Computed values

crystal  system  theory  remark  barrier height ΔE‡ relative to the infinitely separated molecule and glass [eV]  E_act with respect to the molecule's most favorable state next to the bond [eV]
hydrogenated amorphous silicon-carbon alloy (a-SiC:H) with 42 at.% H (model composition Si40C44H60)  reaction Si-H + CH3OH → Si-OCH3 + H2 of one molecule with one Si-H bond, a single 1.49 Å bond taken as typical, Si under attack has 1 Si–H and 3 Si–C bonds, leaving H is bonded to 1 Si  PBE0-D3(BJ) on r2SCAN+rVV10 geometries  barely checked against measurements; the glass is a bond-switching model; probably about 0.2 eV too low, to judge by coupled cluster on molecules  2.46  1.90